| Crystal | Symmetry | System | Theory | Surface formation energy [J/m^2] |
|---|---|---|---|---|
| AsCeRh | Pnma | (101) face | r2SCAN+rVV10 | 1.32 |
| antiperovskite InLa3N | Pm-3m | (110) face | DFT (PBE) | 0.93 |
| Sn4As3 | R-3m | (0001) surface | r2SCAN+rVV10 | 0.51 |
| Cr2N | P-31m | (11-21) face, alt. termination | r2SCAN meta-GGA | 1.72 |
| Au2HgZr | Fm-3m | (111) face, alt. termination | r2SCAN meta-GGA | 1.19 |
| Pt2Tm | Fd-3m | (110) face | r2SCAN meta-GGA | 1.56 |
| orthorhombic Ge2Mo | - | (102) face | r2SCAN meta-GGA | 1.62 |
| BaGa2SiTe6 | I222 | (100) face, alt. termination | r2SCAN+rVV10 | 0.33 |